Simulation summary

compound  symmetry  case  theory  remark  calculated E_gap [eV]  expt.
La2PtN2  I4/mmm  (001) surface, 12.6 Å film  optB88-vdW  -  0.00  -
Pd4Au3Al  Fmmm  -  PBEsol+DMFT  -  0.00  -
Ca2CdAsSb  Cmc21  -  DFT (PBEsol)  -  0.72  -
HfTi2SiC4  P3m1  (11-20) facet, 5.0-Å-thick slab  r2SCAN meta-GGA  -  0.64  -
HfTiNbN3  P3m1  (11-20) surface, 6.2 Å film  BLYP  -  0.00  -
Sr2P2O7  C2/m  -  HSE06 hybrid DFT  -  6.69  -
ZnInGa  C2/m  (001) facet, 11.9-Å-thick slab  HSE06 hybrid DFT  -  0.00  -
Cu2CdGeS3Te  Cm  (010) surface, 7.9 Å film  GW (G0W0@r²SCAN)  -  2.66  -
W3Ir  Pm-3n  -  vdW-DF-C09  -  0.00  W3Ir (phase not stated): band gap = 0 eV (a metal, no gap)
CaInBr3  Cmcm  (110) facet, 8.0-Å-thick slab  HSE06 hybrid DFT  -  3.77  -
MnSn4TeSe4  I4/m  -  HSE06 hybrid DFT  -  0.63  -
PdS  P63/mmc  (11-20) facet, 7.2-Å-thick slab  DFT-LDA  -  0.00  PdS (P42/m): band gap = 1.6 eV (approximate, n-type)
Ca2MgAsSb  Cmc21  -  GW (G0W0@HSE06)  -  1.96  -
AuRhGeSe4  Imma  -  GW (G0W0@r²SCAN)  doubtful  0.67  -
Mg8Bi  I4/mmm  (110) facet, 13.7-Å-thick slab  r2SCAN meta-GGA  -  0.00  -
Tl2ZrBr6  C2/m  -  optB88-vdW  -  2.45  -